According to HSE06, a cobalt interstitial defect (Co_{i}) in monoclinic arsenic(III) telluride has a nearest-neighbor Co-As distance (charge state +2) of 2.55 Å and a nearest-neighbor Co-As distance (charge state -1) of 2.40 Å.